Simulation summary

According to OFR2, tetragonal Sn2V2Y (I4/mmm, #139) has a mean density of states in a window of roughly ±0.2 eV centred on E_F of 0.457 states/eV per atom.